LDA run on HfFe5B2 in Immm, substitutional Ni impurity at the Fe site (Ni_Fe) (9-fold site), substitution level 1/15 finished: N(E) within ~0.4 eV of EF = 0.846 states/eV per atom, spin polarization around the Fermi energy = -24.10 %, total magnetic moment per cell = 23.89 μ_B, highest spin moment of any atom = 1.836 μ_B
PBEsol run on Mn2IrCo2PtAl2 in P-4m2, substitutional Ru impurity at the Co site (Ru_Co) (site 1 of 2), substitution level 1/8 finished: N(E) within ~0.4 eV of EF = 0.430 states/eV per atom, spin polarization around the Fermi energy = 73.11 %, total magnetic moment per cell = 35.03 μ_B, highest spin moment of any atom = 3.169 μ_B
PBEsol run on RhCuAl2 in Fm-3m, substitutional Pb impurity at the Al site (Pb_Al), substitution level 1/16 finished: N(E) within ~0.4 eV of EF = 0.374 states/eV per atom
LDA run on Al5AsTe4 in Immm finished: N(E) within ~0.4 eV of EF = 0.327 states/eV per atom
r2SCAN run on Ba2Al in I4/mmm, neutral Ba interstitial (Ba_i), cell size N_atoms = 27 finished: N(E) within ~0.4 eV of EF = 0.853 states/eV per atom
PBEsol run on Ti2Ir2NiCuAl2 in P-4m2 finished: N(E) within ~0.4 eV of EF = 0.707 states/eV per atom
WC run on cubic Laves phase EuIr2 finished: N(E) within ~0.4 eV of EF = 2.354 states/eV per atom, spin polarization around the Fermi energy = 71.47 %, highest spin moment of any atom = 6.517 μ_B
PBEsol run on TaW4N5 in P-6m2, neutral Ta antisite on the W site (Ta_W) (site 2 of 2), cell size N_atoms = 40 finished: N(E) within ~0.4 eV of EF = 0.426 states/eV per atom
SG4 run on Co3Si in P63/mmc, substitutional Sn impurity at the Co site (Sn_Co), substitution level 1/18 finished: N(E) within ~0.4 eV of EF = 1.298 states/eV per atom
TM run on YIrSn in Pnma, Pt substituting for Ir, 1 in 8 finished: N(E) within ~0.4 eV of EF = 0.570 states/eV per atom
PBEsol run on Sc3Cu2Al7 in C2/m, substitutional Si impurity at the Al site (Si_Al) (6-fold site), substitution level 1/21 finished: N(E) within ~0.4 eV of EF = 0.397 states/eV per atom
AM05 run on Ba2Au3SnSb4 in C222, substitutional Ca impurity at the Ba site (Ca_Ba), substitution level 1/6 finished: N(E) within ~0.4 eV of EF = 0.331 states/eV per atom